At the r²SCAN level, Lu6ThZr20C26 (Fm-3m, no. 225) shows a density of 7.74 g/cm^3, a formation energy with respect to competing phases of 60 meV per atom, a cohesive energy (E_coh) of 7.30 eV per atom and an electronic density of states at the Fermi level N(E_F) of 0.27 per eV per atom.
According to r²SCAN, BiAlWO6 (Pna21, no. 33) has a density of 8.16 g/cm^3, a formation energy with respect to competing phases of 15 meV per atom and a cohesive energy (E_coh) of 5.77 eV per atom.
Experimentally, TiGe2 (TiSi2 type, Fddd) has a density of 6.69 g/cm³ (X-ray). According to r²SCAN, TiGe2 (Cmcm, no. 63) has a density of 6.65 g/cm^3, a formation energy with respect to competing phases of 38 meV per atom, a cohesive energy (E_coh) of 4.54 eV per atom and an electronic density of states at the Fermi level N(E_F) of 0.26 per eV per atom.
According to r2SCAN+rVV10, CsBe5Hf6AsTe6 (P-62m, no. 189) has a density of 7.08 g/cm^3, a formation energy with respect to competing phases of 131 meV per atom, a cohesive energy (E_coh) of 4.79 eV per atom and an electronic density of states at the Fermi level N(E_F) of 0.48 per eV per atom.
According to r²SCAN, Na2Sb2HTe2O12F (Imm2) has a density of 4.79 g/cm^3 and a cohesive energy (E_coh) of 3.92 eV per atom.
At the r²SCAN level, Mg2CdTeSe2 (Imm2, no. 44) shows a density of 4.23 g/cm^3, a formation energy with respect to competing phases of 53 meV per atom and a cohesive energy (E_coh) of 3.09 eV per atom.
At the r²SCAN level, Sr2ScV2O9 (P21/m) shows a density of 3.98 g/cm^3, a formation energy with respect to competing phases of 94 meV per atom and a cohesive energy (E_coh) of 6.02 eV per atom.
According to r²SCAN, RhCdSn (Fddd, no. 70) has a density of 9.39 g/cm^3, a formation energy with respect to competing phases of 12 meV per atom, a cohesive energy (E_coh) of 3.58 eV per atom and an electronic density of states at the Fermi level N(E_F) of 0.34 per eV per atom.
According to r2SCAN+rVV10, SnGe9 (I-4m2, no. 119) has a density of 5.41 g/cm^3, a formation energy with respect to competing phases of 25 meV per atom and a cohesive energy (E_coh) of 3.98 eV per atom.
According to PBEsol, Ta3Re4Al (I4/mmm, no. 139) has a density of 17.57 g/cm^3, a formation energy with respect to competing phases of 69 meV per atom and an electronic density of states at the Fermi level N(E_F) of 0.56 per eV per atom.
According to PBEsol, Zr3TaN4 (P4/mmm, no. 123) has a density of 9.28 g/cm^3, a formation energy with respect to competing phases of 83 meV per atom and an electronic density of states at the Fermi level N(E_F) of 0.35 per eV per atom.
According to r2SCAN+rVV10, ZnInAsTe (Pmn21, no. 31) has a density of 5.65 g/cm^3, a formation energy with respect to competing phases of 8 meV per atom and a cohesive energy (E_coh) of 2.91 eV per atom.